Simulation summary

## NbTi2Te5Se (Cm)
rVV10 results
volume: 28 Å³/atom

## Sr2Zn4GeSi3 (P-4m2), neutral O at an interstitial site, 30 atoms per supercell, pure elements as reference
SevenNet-l3i5 (machine-learned potential) results
formation energy: -2.6 eV

## Ge3Si2C3 (Fmm2), neutral Ge on the C site (site 2 of 2), 40-atom supercell
DFT (r2SCAN) results
computed widest gap near the Fermi level: 0.596 eV
computed gap between filled and empty levels: 0.596 eV

## In3Ga2Al3As8 (Cm)
RS-DDH results
computed widest gap near the Fermi level: 1.111 eV
computed gap between filled and empty levels: 1.111 eV

## PdAg5 (100) (Cmmm), 6.1 Å thin film
r²SCAN+SOC results
density of states within about 0.2 eV of the Fermi level: 0.309 states/eV per atom

## BaScSn (100) (P4/nmm), 12.4 Å thin film
DFT (PBEsol) results
density of states within about 0.2 eV of the Fermi level: 1.374 states/eV per atom

## Ca2Ni (001) (Cmcm), 6.0 Å thin film
hybrid DFT (HSE06) results
work function: 2.4 eV

## HfTiCr4 (F-43m)
WC results
density of states within about 0.4 eV of the Fermi level: 0.713 states/eV per atom

## LaAu3Al3 (010) (Pmmn), 10.6 Å thin film
hybrid DFT (HSE06) results
density of states within about 0.2 eV of the Fermi level: 0.379 states/eV per atom

## RuCo2CuAl4 (100) (I4/mmm), 9.8 Å thin film
hybrid DFT (HSE06) results
remark: doubtful
work function: 4.9 eV

## YCu4P2 (001) (P4_2/mnm), 3.7 Å thin film
optB86b-vdW results
remark: doubtful: it includes the strain energy of another functional's geometry
surface energy: 1.5 J/m2

## Ta2PdSe6 (C2/m), Cl substitutional on Se (site 3 of 3), 1 of 30 replaced
rVV10 results
density of states within about 0.4 eV of the Fermi level: 0.207 states/eV per atom